DFT results

antiparallel-stacked HfS2 bilayer in the AbC AcB configuration, under a vertical pressure of 2 GPa, sites lettered from the bottom, anions in capitals by rev-vdW-DF2 (remark: not checked against measurements) → potential step ΔV (upper minus lower vacuum) 49.6 mV, interlayer C-mode frequency (rigid-layer approximation) 18.4 1/cm, ω_LBM (rigid layers) 43.7 1/cm, avg. ESP at upper-layer atoms minus avg. ESP at lower-layer atoms 37.5 mV
5-layer stack of BN in Ab Ca Ac Cb Bc stacking, sites lettered from the bottom, anions in capitals by HSE06-D3(BJ) on r2SCAN+rVV10 geometries (remark: not checked against measurements) → potential step ΔV (upper minus lower vacuum) 4.6 mV, 2D polarization Pz (+z upward, normal to the layers) 0.041 pC/m
a parallel bilayer of HfSe2 on ZrSe2 in AbC AbC stacking, sites lettered from the bottom, anions in capitals, strained to a common lattice by rev-vdW-DF2 (remark: not checked against measurements) → potential step ΔV (upper minus lower vacuum) 53.0 mV, interlayer C-mode frequency (rigid-layer approximation) 17.0 1/cm, ω_LBM (rigid layers) 31.4 1/cm
parallel bilayer of GaSe-type AlS on H-MoTe2 in AbA CaaC stacking, sites lettered from the bottom, anions in capitals, strained to a common lattice by optB86b-vdW (remark: not checked against measurements) → potential step ΔV (upper minus lower vacuum) 45.6 mV, interlayer C-mode frequency (rigid-layer approximation) 15.9 1/cm, ω_LBM (rigid layers) 32.2 1/cm